crystal  case  functional  remark  400 °C desorption rate constant of the gaseous product, as log10(k/s⁻¹)  log10 of the fraction of impinging molecules that react at 400 °C
methylated amorphous SiO<sub>2</sub> with 2.8 × 10¹⁴ Si-CH<sub>3</sub>/cm² and 1.4 × 10¹⁴ OH/cm² (SiOCH model)  reaction O-H* + TiBr4 → O-TiBr3* + HBr at a full inhibitor layer of (dimethylamino)trimethylsilane (bound by SiMe3(NMe2) + H* → SiC3H9* + C2H7N; 0.7 per nm²), lateral cell area 1.45 nm², under 10 Pa of gas  transition-state theory on r²SCAN+rVV10  not checked against measurements; one patch of a glass that a learned potential made; the slab may have a lower form; with estimated vibrations  11.5  -7.7